Crystal, Space group, Case, Theory, Remark, Result
RbSbS₂, "P-1, triclinic", "Sn-for-Sb substitution, 2i site at (0.28, 0.99, 0.59), under the growth conditions most favorable for the defect", r2SCAN+rVV10 with HSE06 band edges, -, defect formation energy at the valence band maximum (q = +1) -0.30 eV; defect formation energy at the valence band maximum (q = 0) 0.48 eV; defect formation energy at the valence band maximum (q = -1) 1.73 eV
Dy₅Tl₃, "P6₃/mcm, hexagonal", "(0001) facet, Dy₃Tl₃ termination above 2 Dy and, on the other side, 2 Dy termination above Dy₃Tl₃", DFT-r2SCAN, -, γ_avg 0.99 J/m²; average tensile surface stress (τ11 + τ22)/2 0.4 N/m
Zr₃V₃C, "Fd-3m, cubic", isolated Al solute atom, DFT-r2SCAN, it replaces V; with a chemical potential of 0.0 eV for the replaced atom, impurity solution energy relative to its pure element -1.36 eV
Ba₂BiInSe₅, "Cmc2₁, orthorhombic", "N-for-Se substitution, site 4a: 0 0.04 0.63", r2SCAN+rVV10 with HSE06 band edges, further charges may be stable, transition level ε(0/-1) measured from the VBM 0.32 eV; transition level ε(0/-1) measured down from the CBM 1.46 eV
Li₂(OH)I, "Pnma, orthorhombic", Ho-for-Li substitution, r2SCAN with HSE06 band edges, 4f levels left out, transition level ε(+2/+1) measured from the VBM 3.44 eV; transition level ε(+2/+1) measured down from the CBM 2.01 eV; transition level ε(+1/0) measured from the VBM 4.64 eV; transition level ε(+1/0) measured down from the CBM 0.81 eV; transition level ε(0/-1) measured from the VBM 5.12 eV; transition level ε(0/-1) measured down from the CBM 0.33 eV
anti-La2O3-type Mg₃Sb₂, -, "(0001) facet, Mg termination above Sb", r2SCAN+rVV10, -, outward displacement of the outermost Mg atoms relative to the slab centre -0.22 Å
ordered Cd₀.₇₅Zn₀.₂₅Se, "P-43m, cubic", "N-for-Se substitution, defect formation energy minimized over growth conditions", r2SCAN+rVV10 with HSE06 band edges, further charges may be stable, defect formation energy at the valence band maximum (q = +3) 4.15 eV; defect formation energy at the valence band maximum (q = +2) 3.78 eV; defect formation energy at the valence band maximum (q = +1) 3.67 eV; defect formation energy at the valence band maximum (q = 0) 3.32 eV; defect formation energy at the valence band maximum (q = -1) 3.53 eV
ZnZrNb₂O₈, "P2, monoclinic", "vacant O site, 2e position (0.28, 0.8, 0.81), grown under conditions most conducive to this defect", r2SCAN with HSE06 band edges, further charges may be stable, defect formation energy at the valence band maximum (q = +2) -5.40 eV; defect formation energy at the valence band maximum (q = +1) -1.81 eV; defect formation energy at the valence band maximum (q = 0) 1.91 eV
Au2(Se2O5)(SeO3)2, C2/c, "Au vacancy, site 4c at 0.25 0.25 0, in equilibrium with the phases into which the crystal would decompose", r2SCAN with HSE06 band edges, further charges may be stable, defect formation energy with EF halfway between the VBM and CBM 3.76 eV
ordered ZnSn₀.₅Ge₀.₅N₂, "Pmn2₁, orthorhombic", "(010) facet, Zn₂N₂ termination above SnGeN, from the bulk band edges", DFT-HSE06, -, VBM depth below vacuum 6.1 eV
lithium azide (LiN₃), "C2/m, monoclinic", "(11-1) facet, N termination above LiN", DFT-r2SCAN, -, specific surface energy 0.2 J/m²
MgVAlO₄, "I4₁/amd, tetragonal", substitutionally disordered alloy, r2SCAN+U, -, ΔHf -3.0 eV atom⁻¹